Formula	Symmetry	Case	Theory	Remark	Result
the gas-phase reaction TiCl3(NHEt) → TiHCl3 + HN=CHMe	-	-	PBE0-D3(BJ)	not checked against measurements	molar enthalpy of reaction, Δ_rH_m, at 298 K 231.2 kJ/mol; entropy of reaction, ΔS_rxn (T = 298 K, P = 1 bar) 159 J/(mol K)
NbAu2	P6/mmm	r2SCAN structure	r2SCAN + spin-orbit coupling + Boltzmann transport with a constant mean free path	not checked against measurements; the lattice has imaginary phonons at 295 K in one or more functionals	orbital contribution to the transverse MR ratio (3-axis avg., B·λ = 100 T·nm) 0.62 %; orbital contribution to the transverse MR ratio (3-axis avg., B·λ = 1000 T·nm) 28 %; longitudinal orbital MR (three-axis average, field × mean free path = 100 T nm) 0.086 %; longitudinal orbital MR (three-axis average, field × mean free path = 1000 T nm) 1.9 %